1. MgZn intermetallic [P-6m2, no. 187], +1.5% biaxial (0001) strain at constant perpendicular cell length: LDA mean nearest-neighbour distance 2.804 Å, minimum distance from Zn to its nearest neighbors 2.804 Å, longest center-to-vertex distance in the Zn coordination polyhedron 3.043 Å
2. PtNi₃GeSi₃ [Pm, no. 6], +2.4% biaxial (001) strain at constant perpendicular cell length: PBE mean nearest-neighbour distance 2.367 Å, minimum distance from Si to its nearest neighbors 2.306 Å, longest center-to-vertex distance in the Si coordination polyhedron 2.814 Å
3. hafnium zirconium titanium oxide Hf₂ZrTiO₈ [P-42m, no. 111], -4.5% biaxial (001) strain at constant perpendicular cell length: PBE mean nearest-neighbour distance 1.957 Å, minimum distance from O to its nearest neighbors 1.846 Å, longest center-to-vertex distance in the O coordination polyhedron 2.107 Å
4. Rh2Pt [R32]: PBEsol mean nearest-neighbour distance 2.707 Å, a-axis lattice constant 4.694 Å, length of lattice vector c 13.38 Å, Rh-site bond length averaged over the 12 nearest neighbours 2.717 Å
5. Ag₂NiSn intermetallic [Pmm2, no. 25], +4.5% biaxial (001) strain at constant perpendicular cell length: PBEsol mean nearest-neighbour distance 2.817 Å, minimum distance from Ni to its nearest neighbors 2.844 Å, longest center-to-vertex distance in the Ni coordination polyhedron 3.088 Å
6. Li₂PtCd intermetallic [F-43m, no. 216], at the lattice parameters of Li₂PtGa: PBE mean nearest-neighbour distance 2.629 Å, Cd-site bond length averaged over the 8 nearest neighbours 2.629 Å
7. strontium stannate (SrSnO₃) [Pm-3m, no. 221], at the lattice parameters of SrRuO₃: r2SCAN mean nearest-neighbour distance 2.137 Å, Sn-site bond length averaged over the 6 nearest neighbours 1.973 Å
8. CaCo4O8 [R-3m], +2% uniaxial strain along [0001], other dimensions held: PBEsol mean nearest-neighbour distance 1.911 Å, minimum distance from O to its nearest neighbors 1.856 Å, longest center-to-vertex distance in the O coordination polyhedron 1.887 Å
9. WReS4, sheet, +2% biaxial strain in its plane: PBEsol mean nearest-neighbour distance 2.385 Å, separation of the outermost nuclei along the surface normal 3.214 Å, minimum distance from W to its nearest neighbors 2.396 Å, longest center-to-vertex distance in the W coordination polyhedron 2.449 Å
10. Li₈SrCaB₄O₁₂ [P2/m, no. 10], strained +1.5% in shear between [001] and [010]: PBE mean nearest-neighbour distance 1.653 Å, minimum distance from O to its nearest neighbors 1.388 Å, longest center-to-vertex distance in the O coordination polyhedron 1.406 Å
11. iron nickel boride FeNiB₂ [Imma, no. 74], +4.5% biaxial (001) strain at constant perpendicular cell length: PBEsol mean nearest-neighbour distance 1.963 Å, minimum distance from B to its nearest neighbors 1.824 Å, longest center-to-vertex distance in the B coordination polyhedron 2.216 Å
12. GaBS₂ [P-6m2, no. 187], +2.4% biaxial (0001) strain at constant perpendicular cell length: rev-vdW-DF2 mean nearest-neighbour distance 2.100 Å, minimum distance from S to its nearest neighbors 2.107 Å, longest center-to-vertex distance in the S coordination polyhedron 2.286 Å
13. titanium dioxide (TiO₂) [P4₂/mnm, no. 136], at the lattice parameters of HfO₂: PBE mean nearest-neighbour distance 2.066 Å, Ti-site bond length averaged over the 6 nearest neighbours 2.095 Å
14. Ga8P7As [R3], +2% biaxial strain in the (0001) plane, other dimensions held: PBEsol mean nearest-neighbour distance 2.349 Å, minimum distance from P to its nearest neighbors 2.332 Å, longest center-to-vertex distance in the P coordination polyhedron 2.457 Å
15. Al₂GaP₂As [P3m1, no. 156], +3% biaxial (10-10) strain at constant perpendicular cell length: PBE mean nearest-neighbour distance 2.440 Å, minimum distance from Ga to its nearest neighbors 2.450 Å, longest center-to-vertex distance in the Ga coordination polyhedron 2.498 Å
16. Bi₂TeI [R-3m, no. 166], +1.5% biaxial (0001) strain at constant perpendicular cell length: PBE+D3(BJ) mean nearest-neighbour distance 3.124 Å, minimum distance from I to its nearest neighbors 3.296 Å, longest center-to-vertex distance in the I coordination polyhedron 3.296 Å
17. Sc2PCl2I, sheet: PBEsol mean nearest-neighbour distance 2.573 Å, separation of the outermost nuclei along the surface normal 8.661 Å, a-axis lattice constant 3.701 Å, b-axis lattice constant 7.223 Å, mean radius of the first coordination shell around the scandium site 2.744 Å
18. zirconia (ZrO₂) [P4₂/nmc, no. 137], uniaxial ε_[110] = +3.6%, ε_⊥ = 0: PBEsol mean nearest-neighbour distance 2.090 Å, minimum distance from Zr to its nearest neighbors 2.090 Å, longest center-to-vertex distance in the Zr coordination polyhedron 2.090 Å
19. CoNiSi4 [P4/mmm], +1.5% uniaxial strain along [100], other dimensions held: PBE mean nearest-neighbour distance 2.332 Å, minimum distance from Si to its nearest neighbors 2.323 Å, longest center-to-vertex distance in the Si coordination polyhedron 2.744 Å
20. BaSrCa₂Ti₄O₁₂ [I4/mmm, no. 139], +3% biaxial (001) strain at constant perpendicular cell length: PBE mean nearest-neighbour distance 2.139 Å, minimum distance from Ti to its nearest neighbors 1.920 Å, longest center-to-vertex distance in the Ti coordination polyhedron 2.026 Å
21. Bi₃SbSe₃Te₃ [R3m, no. 160], strained +3% in shear between [11-20] and [1-100]: PBE+D3(BJ) mean nearest-neighbour distance 2.969 Å, minimum distance from Bi to its nearest neighbors 2.876 Å, longest center-to-vertex distance in the Bi coordination polyhedron 3.210 Å
22. WCu intermetallic [P4/mmm, no. 123], -3% biaxial (001) strain at constant perpendicular cell length: PBEsol mean nearest-neighbour distance 2.540 Å, minimum distance from Cu to its nearest neighbors 2.540 Å, longest center-to-vertex distance in the Cu coordination polyhedron 2.675 Å
23. Cd₄Se₃Te [Cm, no. 8], strained +2.25% in shear between [010] and [100]: r2SCAN mean nearest-neighbour distance 2.676 Å, minimum distance from Cd to its nearest neighbors 2.646 Å, longest center-to-vertex distance in the Cd coordination polyhedron 2.826 Å
24. W₂Se₃Te, freestanding sheet, in-plane ε_xx = ε_yy = -2%: PBE mean nearest-neighbour distance 2.567 Å, separation of the outermost nuclei along the surface normal 3.619 Å, minimum distance from Te to its nearest neighbors 2.717 Å, longest center-to-vertex distance in the Te coordination polyhedron 2.717 Å
25. Ca5Si3 [I4/mcm], on the lattice of La5Si3: PBEsol mean nearest-neighbour distance 2.941 Å, mean radius of the first coordination shell around the calcium site 3.292 Å
26. Ni6Si2Ge [P-6], on the lattice of Pd6Si2Ge: PBEsol mean nearest-neighbour distance 2.414 Å, mean radius of the first coordination shell around the nickel site 2.673 Å
27. GeAs₂S₂Te₂ [I-4m2, no. 119], at the lattice parameters of GeSb₂S₂Te₂: r2SCAN mean nearest-neighbour distance 2.776 Å, As-site bond length averaged over the 6 nearest neighbours 2.847 Å
28. zirconium tin sulfide ZrSn₃S₈ [R-3m, no. 166], uniaxial ε_[0001] = +3.6%, ε_⊥ = 0: PBEsol mean nearest-neighbour distance 2.579 Å, minimum distance from Zr to its nearest neighbors 2.598 Å, longest center-to-vertex distance in the Zr coordination polyhedron 2.598 Å
29. B2 ErZn [Pm-3m], +2% uniaxial strain along [110], other dimensions held: PBEsol mean nearest-neighbour distance 3.037 Å, minimum distance from Er to its nearest neighbors 3.037 Å, longest center-to-vertex distance in the Er coordination polyhedron 3.077 Å
30. HgBa₂Ca₂Pd₃O₈ [P4/mmm, no. 123], at the lattice parameters of HgBa₂Ca₂Cu₃O₈: PBEsol mean nearest-neighbour distance 2.115 Å, Pd-site bond length averaged over the 4 nearest neighbours 1.941 Å
31. BaFBr [P4/nmm, no. 129], at the lattice parameters of BaFCl: PBEsol mean nearest-neighbour distance 2.798 Å, Br-site bond length averaged over the 9 nearest neighbours 3.292 Å
32. CdSe [P3121]: PBEsol (remark: doubtful) mean nearest-neighbour distance 2.620 Å, length of lattice vector c 9.767 Å, Cd-site bond length averaged over the 2 nearest neighbours 2.620 Å